We ran r²SCAN+SOC on ScInTe3 in P3m1 and found that its electron effective mass m* is 0.50 m_e.
When tetragonal CaK2H2Cl2 in P4/mmm, No. 123 is calculated with r²SCAN+D3(BJ) (remark: doubtful: it includes the strain energy of another functional's geometry), the formation enthalpy is -1.49 eV/atom.
When WZ InAs is calculated with GFN1-xTB (tight binding), the isotropic shear modulus μ (Hill approximation) is 14.67 GPa, the Young's modulus (Voigt–Reuss–Hill average) is 40.29 GPa, the C11 is 73.54 GPa, the C12 is 44.45 GPa, the C13 is 37.85 GPa and the C33 is 90.84 GPa. In experiments on InAs (F-43m), the shear modulus is 28 GPa and the Young's modulus is 74 GPa.
When Sr6GaN5 in P63/mcm is calculated with optB88-vdW, the hole eff. mass (directional harmonic avg.) is 2.070 m_e.
When cubic iridium antimonide IrSb3 in Im-3, No. 204 is calculated with HSE03, the computed bandgap energy is 0.54 eV.
We ran PBEsol on Pd5PtGe3 in Amm2 (+3% biaxial strain in the (001) plane) and found that its near-Fermi-level density of states (DOS, window half-width ≈ 0.2 eV) is 0.239 states/eV per atom, its energy difference ΔE with respect to the unstrained lattice is 12.11 meV atom⁻¹ and its average in-plane normal stress (+ tensile, − compressive) is 4.137 GPa.
When hexagonal rubidium telluride Rb2Te in P6_3/mmc, No. 194 (external pressure of 6 GPa) is calculated with SCAN, the hole eff. mass (directional harmonic avg.) is 0.398 m_e.
We ran PBEsol on trigonal Cu6S4SeTe in P3m1, No. 156 and found that its lowest Γ-point phonon frequency excluding acoustic modes (imaginary reported as negative) is 26.08 cm⁻¹.
When monoclinic In7P4As2Sb in Cm, No. 8 is calculated with PBEsol, the D_calc is 5.194 g/cm3, the average nearest-neighbor distance ⟨dNN⟩ is 2.577 angstrom, the lattice parameter a is 14.13 angstrom, the b is 4.261 angstrom, the lattice parameter c is 12.80 angstrom and the interaxial angle β in the conventional cell is 95.72 deg.
When orthorhombic niobium vanadium nitride NbVN2 in Pmma, No. 51 (under biaxial strain of +0.5% in the (010) plane) is calculated with PBE, the near-Fermi-level density of states (DOS, window half-width ≈ 0.2 eV) is 0.322 states/eV per atom, the energy difference ΔE with respect to the unstrained lattice is 0.938 meV atom⁻¹ and the average in-plane normal stress (+ tensile, − compressive) is 3.375 GPa.
When orthorhombic scandium indium nitride ScInN2 in Pmmn, No. 59 is calculated with r²SCAN, the computed bandgap energy is 2.13 eV.
When hexagonal nickel niobium sulfide NiNbS4 in P-6m2, No. 187 is calculated with r²SCAN+rVV10, the near-Fermi-level density of states (DOS, window half-width ≈ 0.2 eV) is 0.509 states/eV per atom.
When orthorhombic Sn2Si3CGe4 in Imm2, No. 44 (under biaxial strain of +2% in the (001) plane) is calculated with r²SCAN, the cell volume per atom is 21.9 Å^3/atom.
When PbGe2Se3 in P-3m1 is calculated with PBEsol, the cell volume per atom is 23.6 Å^3/atom.
When orthorhombic gallium aluminum arsenide GaAlAs2 in C222, No. 21 (under biaxial strain of +3% in the (010) plane) is calculated with GFN1-xTB (tight binding), the energy difference ΔE with respect to the unstrained lattice is 9.517 meV atom⁻¹ and the average in-plane normal stress (+ tensile, − compressive) is 2.122 GPa.
We ran SCAN on WGeSi in Cmcm (+1.6% uniaxial strain along [100]) and found that its cell volume per atom is 14.2 Å^3/atom.